DFT results

Hg2CdS3 (P3m1), Li incorporated on the Cd sublattice (LiCd), 1 in 4; GGA-PBEsol (remark: doubtful: it includes the strain energy of another functional's geometry); energy of substitution -0.2 eV
PbAu4Ge (I-4m2); GGA-PBEsol; excess enthalpy over a mechanical mixture of Fd-3m Au2Pb and Fd-3m Au2Ge -3.084 meV per atom
wurtzite GaN (P63mc), (10-10) surface, 13.8 Å film; GGA-PBE; valence band maximum below the vacuum level 5.7 eV; vs observed: GaN (P63mc): ionisation energy 7.5 eV (p-type; sum of electron affinity and band gap)
GaNiPdAs (Pmn21), (100) facet, 5.2 Å film; r²SCAN+rVV10; D(E) averaged from about 0.2 eV below to about 0.2 eV above E_F 0.574 states/eV per atom
Ge2SbAsTe5 (P3m1), neutral Sb self-interstitial (Sb_i), 36-atom cell; rev-vdW-DF2; max. displacement of host atoms 2.719 angstrom
ScGaN2 (P4/mmm); GGA-PBE; bulk modulus K 191 GPa
ordered InGa0.5Al1.5PN2 (P1); SevenNet-0 (machine-learned potential); average volume per atom 15 A^3/atom
ordered InSb0.5As0.5 (P-4m2), Zn incorporated on the In sublattice (ZnIn), 6.25% Zn; r²SCAN; a-axis lattice constant 4.450 angstrom; c-axis lattice parameter 6.313 angstrom; ⟨d⟩ from the doped site to its 4 NNs 2.571 angstrom; ΔV_atom/V_atom -1.754 %
YSi2TaO8 (I-4); SevenNet-0 (machine-learned potential); bulk modulus K 190 GPa
ordered Ga0.5Al0.5P0.75As0.25 (Cm); GGA-PBE; shortest interatomic distance 2.373 angstrom
B20 manganese monosilicide (P213), (001) facet, 6.7 Å film; BLYP; E_vac − E_F 3.8 eV
Pt3SnS2Se6 (P2/m), two-dimensional structure, 1 layer; PBE+D3(BJ); conduction band minimum below the vacuum level 4.5 eV